DFT results

We ran PBEsol on GeHfTi (space group #129) and found that its D(E) averaged from about 0.4 eV below to about 0.4 eV above E_F is 0.762 states/eV per atom.
We ran r2SCAN on a neutral vacancy on the Sc sublattice (next to 6 Ga and 1 Ge) in Ga3GeSc4 (space group #25) (supercell size: 32 atoms) and found that its D(E) averaged from about 0.4 eV below to about 0.4 eV above E_F is 0.668 states/eV per atom.